HSE06 ΔSCF predicts that a Zr atom (bonded to 6 O at 2.01 to 2.15 Å; bonded to the added O; 3.7 Å into the amorphous ZrO2 from the SiO2/ZrO2 interface nearest the channel's lower face) at interstitial O (charge -2; 3.2 Å into the amorphous ZrO2 from the SiO2/ZrO2 interface nearest the channel's lower face) in a stack of ZrO2 on SiO2/Si(001) (remark: atoms' shifts narrowly missed their lab check; one small model of the interface; includes a wider rearrangement of the stack; without the defect, a final state kept from drawing electrons into an empty level; a final state kept from drawing electrons into an empty level) has a ΔBE (Zr 3d, same atom, with defect minus without) of -0.21 eV.

PBEsol on HSE06 geometries predicts that the complex formed by Al-site Zr and Al-site Y (ZrAl–YAl) in sapphire (aluminium oxide) (charge 0, spin 1/2, about C3 symmetry) has a total aluminum spin population of 0.03 electrons, a total oxygen spin population of 0.30 electrons, a total yttrium spin population of 0.13 electrons and a total zirconium spin population of 0.54 electrons.

LC-ωPBE-D3(BJ)/SMD//B3LYP-D4 gives the aqueous cleavage of the Ga-P bond of Ga(OH)2(H2O)-PH2 (a cluster model of GaP) by H3PO4 (3 further explicit waters, etchant at 1 mol/L, a path on which the metal first binds the new group) (remark: this method missed its lab check; includes the metal's uptake of water; the metal may hold too few waters) a G_rel of the 2nd TS (H transfer, 25 °C, reference: reactants at infinite separation) of 16.5 kJ/mol.

r2SCAN gives an In atom (bonded to 5 O and 1 H; to 6 O without the defect; 2.14 Å from the defect) at an O vacancy holding one H (charge +1; as H on metal; the missing O was bonded to 1 In and 2 Ga; nearest metals Ga at 1.7 Å, Ga at 2.2 Å, In at 2.3 Å, In at 3.0 Å and Zn at 3.4 Å) in In-Ga-Zn oxide (amorphous, 2:1:1 metal atomic ratio) (remark: such values missed their lab check, which had only other elements; a learned potential made the glass) a ¹¹⁵In quadrupole coupling C_Q (eQV_zz/h) of -212 MHz and an electric field gradient asymmetry parameter of 0.68.

ωB97X-D3(BJ) gives the reactant complex of the gas-phase ligand exchange Ir(EtCp)(cod) + AlH3 → IrH(cod) + AlH2(EtCp) (singlet; cod: 1,5-cyclooctadiene) an Ir-C bond length (bond that breaks during the reaction) of 2.19 Å, an Ir-C MBO (bond broken on reaction) of 2.02, an Al-H bond length (bond that breaks during the reaction) of 1.61 Å, an Al-H MBO (bond broken on reaction) of 0.95, a separation of the iridium and hydrogen atoms between which the reaction forms a bond of 3.44 Å and a Mayer bond index of the Ir-H bond that the reaction creates of 0.00.

r2SCAN predicts that Zr on Ga's site in Ga7AlAs8 [F-43m] (an ordered alloy, on the 24g site with 4 As neighbours at a mean 2.46 Å) has a N_unpaired (q = +1) of 0.0, a N_unpaired (q = 0) of 1 and an on-site magnetic moment of Zr in the 0 charge state, integrated over the PAW sphere of 0.54 μB.

rev-vdW-DF2 predicts that the reaction Ni(CH2CHCH2)* → Ni* + CH2CHCH2* on Al-terminated NiAl(100) has a nickel-carbon distance in the activated complex (bond being broken) of 2.83 Å, a ν_imag of the transition state (magnitude, slab frozen) of 173 1/cm, a net Bader charge on the adsorbate in the activated complex of -3.02 e and a ΔZPE‡ (forward) of -0.06 eV.

r²SCAN+rVV10 gives a single Mn atom adsorbed at an A-type, square-microfaceted step of Hf(0001) (remark: functionals disagree on its spin; the slab's magnetism may be an artefact) a relative energy of the lower-edge step site (terrace = 0) of -0.669 eV.

r²SCAN ΔSCF on r²SCAN+rVV10 geometries predicts that a C atom (in C5H4; bonded to H and 2 C, and to W of the surface; one of 2 alike) of the adsorbed product of the step C5H5* → C5H4* + H* (earlier: Cp is adsorbed alone) on bare W(110) (coverage 0.88 per nm²) (remark: its lab check passed, but had no case like this; the product may have lower forms) has a C 1s binding energy (referenced to the Fermi level, calibrated to one measured line) of 284.73 eV.

LAK ΔSCF on r²SCAN geometries gives an In atom (with a share of the trapped electrons; neighbours O at 2.14, 2.16, 2.19, 2.22 and 2.29 Å; nearest metal In at 2.86 Å; 2.12 Å from the defect) at an O vacancy (charge 0; the missing O was bonded to 4 In; nearest metals In at 1.9 Å, In at 2.1 Å, In at 2.3 Å, In at 2.8 Å and In at 3.9 Å) in non-crystalline In2O3 (remark: not checked against measurements; a learned potential made the glass; the structure isn't a minimum in HSE06; it may ionize in a larger cell) an In 3d BE shift vs. mean In BE of the defect-free film of -0.25 eV.

r2SCAN predicts that Ag diffusion along the Σ5(310)[001] symmetric tilt GB in bcc Mo (remark: this method missed its lab check) has an activation energy for diffusion along [001] (including any defect formation energy) of 2.53 eV, an activation energy for diffusion along [1-30] (including any defect formation energy) of 2.76 eV, a change in diffusion activation energy from bulk to boundary (direction of lowest activation energy) of -1.42 eV and an activation energy of the triple product sδD_gb minus that of bulk diffusion (easiest direction) of -2.15 eV.

r²SCAN + T-matrix and Boltzmann transport gives Ni in an interstitial position (Ni_i) in AlN (aluminum nitride) (charge +1, 1 unpaired electron, no free-carrier scattering, 1e20 defects/cm³) (remark: this method missed its lab check on dopants that give free carriers; the defect's scattering is probably a little low; leaves out scattering by the defect's spin or reorientation) a phonon thermal conductivity normal to the c-axis at 300 K of 114 W/m·K and a phonon thermal conductivity parallel to the c-axis at T = 300 K of 116 W/m·K.

optB88-vdW//rev-vdW-DF2 predicts that H2O* → OH* + H* on Rh(211) already carrying 5.6 × 10¹⁴ Cl adatoms/cm² (1.07 nm² cell) (remark: the same calculation in rev-vdW-DF2 missed its lab check on clean surfaces' barriers) has an activation energy (Ea) relative to the adsorbed reactant state of 1.15 eV, a reverse reaction barrier with respect to separately adsorbed products of 0.69 eV, an ETS relative to the gas-phase reactant of 0.40 eV and a transition-state destabilization relative to the clean surface, both energies referenced to the gas (positive = less stable) of 0.36 eV.

RPBE predicts that a single Co adatom on the Co_0.75Pt_0.25 surface alloy on Co(0001) (alloyed in the top layer only) (remark: the added element's arrangement is assumed) has a dTS(ad–Co), shortest, lowest-barrier hop of 2.20 Å, an adatom height at the transition state of the easiest hop, relative to the clean surface's outermost atom of 1.76 Å, a q_Bader at the saddle point of the easiest hop of 0.26 e and an abs(μ_spin) on the adatom (Hirshfeld, easiest-hop saddle) of 2.24 μB.

r²SCAN molecular dynamics predicts that the recoil ejection of OH from the surface of OH/H-terminated GaN(10-10) surface, with one OH atop every topmost Ga and one H atop every topmost N (kick along the outward normal to the group OH as a whole, which has 1 O-Ga bond to the surface and whose O lies 0.48 Å below the highest atom, 0.99 nm² cell at 0 K, one trajectory after a recoil of 5.243 eV) has a largest substrate-atom displacement u_max at the instant the emitted OH gets clear of 0.46 Å.

G0W0@ωB97X-D3(BJ)//ωB97X-D3(BJ) predicts that gaseous BuPO3H2 (name: butylphosphonic acid) (remark: not checked against measurements) has a binding energy of occupied level 23 counted down from the HOMO, degenerate levels counted once of 33.5 eV.